First-principles data

Task: estimate the HSE result for MgCdSeS (space group Pc) (remark: doubtful: it includes the strain energy of another functional's geometry).
Answer: alloy formation enthalpy from the Pc parent compounds MgCdSe2 and MgCdS2 20.65 meV/atom

Task: estimate the GGA-PBEsol result for La3YSe8 (space group Cm).
Answer: εs 21

Q: What does SCAN give for cubic sodium gold zirconium telluride (NaAu3ZrTe4) (space group #215)?
A: The theoretical minimum direct energy gap is 0.754 eV.

Task: estimate the PBEsol+DMFT result for orthorhombic platinum manganese (space group #51) (remark: not the ground state).
Answer: largest lasting magnetic moment of any d shell in the paramagnetic regime 3.914 μ_B and largest instantaneous d-electron local moment 4.019 μ_B